Simulation summary

Task: estimate the ωB97X-D3(BJ) result for the gas-phase oxygen transfer Ir(EtCp)(CO) + N2O → IrO(EtCp)(CO) + N2.
Answer: Hirshfeld charge of Ir in the first reactant 0.02 e, reacting N-O bond distance in reactant 2 1.18 Å, second-reactant Mayer bond order for the N–O bond that undergoes reaction 1.74 and Hirshfeld partial charge on N at the reaction site of the second reactant 0.22 e